compound & symmetry & functional & result \\
\hline
U3Si & Pm-3m, cubic & r2SCAN & magnitude of the U spin magnetic moment with spin-orbit coupling 0.35 Bohr magnetons; net spin moment with SOC 1.19 μB per formula unit \\
LiC4PN4F2 & Pbcm, orthorhombic & r2SCAN & energy separation ΔE to the next valence band 0.00 eV \\
HfTi4Ru & C2/m, monoclinic & r2SCAN & perceptual lightness L* 80; CIE a* -2; color parameter b* 1; CIE 1976 a,b chroma 2 \\
Mn3Ni4Ge4 & Immm, orthorhombic & r2SCAN & Ni-site Vzz 0.94 ×10²¹ V/m²; asymmetry parameter of the electric field gradient at Ni 0.95; Ni quadrupolar coupling constant CQ (absolute value) 3.70 MHz; highest nuclear quadrupole resonance frequency of nickel 2.11 MHz \\